DFT results

1. MgCaSi2O6 (space group C2/c, no. 15): HSE06 calculated least direct gap 6.50 eV, calculated band gap with spin-orbit coupling 6.50 eV
2. Sr2SiS4 (space group Pnma, no. 62): r2SCAN+rVV10 mean electron mass 1.10 m_e
3. U3ScO10 (space group P-1, no. 2): r2SCAN+U elastic constant (C11) 162 GPa, elastic constant (C12) 107 GPa, elastic constant (C13) 87.7 GPa, elastic constant (C22) 215 GPa, elastic constant (C23) 105 GPa, elastic constant (C33) 207 GPa
4. In3Ba4 (space group R-3, no. 148): r2SCAN elastic constant (C15) 3.0 GPa
5. PbCa2BaI8 (space group P2/m, no. 10): r2SCAN+rVV10 mean Bader basin volume (Ba) 29.1 Å³, mean Bader basin volume (Ca) 14.9 Å³, mean Bader basin volume (Pb) 26.9 Å³, mean Bader basin volume (I) 54.6 Å³
6. Mn4Cr3V (space group Pmmm, no. 47): r2SCAN mean Bader charge (V) 0.55 e, mean Bader charge (Cr) 0.14 e, mean Bader charge (Mn) -0.24 e
7. In2Te2S (space group C2/m, no. 12): r2SCAN+rVV10 field gradient Vzz (S) -14.2 ×10²¹ V/m², field gradient's asymmetry (S) 0.44, quadrupole coupling size (S) 23.8 MHz, highest NQR line (S) 12.3 MHz
8. Zr3BTe (space group Cmcm, no. 63): r2SCAN mean Bader charge (Zr) 1.24 e, mean Bader charge (B) -2.17 e, mean Bader charge (Te) -1.55 e
9. Sn5Rb6I6F10 (space group C2/m, no. 12): r2SCAN+rVV10 gap slope with pressure -66.5 meV/GPa, calculated gap slope with log volume 1.19 eV, calculated least direct gap slope with log volume 1.19 eV, hydrostatic bulk modulus 18.0 GPa
10. AlGaCa3Si2 (space group Imm2, no. 44): r2SCAN (remark: metallic, and in good metals electrons carry most of the heat) bulk over shear modulus 1.34, longitudinal sound speed 6.33 km/s, transverse sound speed 3.87 km/s, mean sound speed 4.27 km/s, Debye temperature 441 K, minimum lattice thermal conductivity 0.94 W/(m K)
11. Zn2TiHf3 (space group P4mm, no. 99): r2SCAN bulk modulus 118 GPa
12. TiHfSc2N4 (space group P2/m, no. 10): r2SCAN field gradient Vzz (Hf) -0.82 ×10²¹ V/m², field gradient's asymmetry (Hf) 0.33, quadrupole coupling size (Hf) 66.7 MHz, highest NQR line (Hf) 14.1 MHz, field gradient Vzz (Ti) -0.47 ×10²¹ V/m², field gradient's asymmetry (Ti) 0.75